DFT results

Crystal, Symmetry, Case, Functional, Result, measured
CuCl2, P21/c, -, r2SCAN+D4, E_f -0.7 eV atom⁻¹, CuCl2 (C2/m): formation enthalpy = -52 kcal/mol (298 K)
RhTaBa₂Se₆, "P3̄m1, #164", -, HSE, calculated energy band gap 1.0 eV, -
beryllium ferrite, "Pnma, #62", -, r2SCAN+U, density 4.64 g/cm^3, -
rock-salt AgF, Fm-3m, -, HSE, calculated energy band gap 1.5 eV, band gap = 2.8 eV
CoCsO₂, "I4̄2d, #122", element: Co, r2SCAN+U+V (U and V by linear response), highest r2SCAN+U+V on-site magnetic moment 2.82 μB, -
vacancy-ordered double perovskite cesium hexachlorotungstate(IV), -, -, r2SCAN+U, density 3.90 g/cm^3; energy above the convex hull of competing phases -70 meV per atom, -
Pd₂K₂CsH₃, "I4/mmm, #139", -, r²SCAN, density 3.96 g/cm^3; energy above the convex hull of competing phases 61 meV per atom; E_coh 2.45 eV atom⁻¹, -
BaAg2GaS4, I-42m, -, r2SCAN+rVV10, volume 23 Å³/atom, -
Ba2SnTe4, I-42m, -, r²SCAN, volume 42 Å³/atom, -
Sn₂AlRbTe₆, "P1, #1", -, r2SCAN+rVV10, E_f -0.5 eV atom⁻¹, -
AlTlSCl₂, "Pnma, #62", -, r²SCAN, E_f -1.4 eV atom⁻¹, -
ReV₂BaO₈, "P3̄m1, #164", -, r²SCAN, volume 16 Å³/atom, -
Pd₂YB₂, "C2/c, #15", -, r²SCAN, bulk modulus 157 GPa, -
cadmium germanium nitride, "I4̄2d, #122", -, the Wannier-Mott model (on r2SCAN's masses and permittivity), Wannier-Mott exciton binding energy 0.039 eV; Wannier-Mott exciton radius 30.4 angstrom, -
MoNaS₂, "F4̄3m, #216", -, r²SCAN, net magnetization 0.0 Bohr magnetons per atom, -
LuLiOF₂, "P4/nmm, #129", -, r²SCAN, net magnetization 0.0 Bohr magnetons per atom, -